First-principles data

| crystal | space group | functional | volume [Å³ per atom] |
|---|---|---|---|
| Sc$_{4}$RhCu$_{2}$Zn | R$\bar{3}$m, #166 | r2SCAN meta-GGA | 17.2 |
| Cu$_{3}$RhF$_{9}$ | Cc, #9 | r2SCAN+U | 12.6 |
| YAu$_{4}$ZnAl$_{2}$ | R$\bar{3}$m, #166 | r2SCAN meta-GGA | 18.2 |
| Cu2As4S3Cl2 | P21/m | r2SCAN+rVV10 | 22.1 |
| SrPtTe | P6$_{3}$/mmc, #194 | r2SCAN+rVV10 | 26.1 |
| GaPuO$_{4}$(OH)$_{2}$ | P$\bar{1}$, #2 | r2SCAN meta-GGA | 10.5 |
| BaLaCu2Si2 | P-3m1 | r2SCAN meta-GGA | 23.4 |
| Sr$_{3}$Mn$_{2}$PuO$_{9}$ | C2/m, #12 | r2SCAN+U | 12.8 |
| V$_{3}$PdPt$_{12}$ | P4/mmm, #123 | r2SCAN meta-GGA | 14.9 |
| VCr$_{2}$Fe | F$\bar{4}$3m, #216 | r2SCAN meta-GGA | 13.0 |
| K3Pu2TiS6 | C2/m | r2SCAN meta-GGA | 25.3 |
| Pb$_{3}$GeBr$_{6}$Cl$_{2}$ | C2/m, #12 | r2SCAN+rVV10 | 33.2 |